Simulation summary

With HSE06, we obtain for antimony at the selenium position (Sb(Se)) in a sheet of HgTeSe2 (1 in 24) (remark: doubtful) an electron affinity of 5.5 eV.

With PBEsol, we obtain for the (101) surface plane of Cs2SnBr4I2 in I4/mmm, tetragonal (12.8 Å film) an electron affinity of 4.9 eV.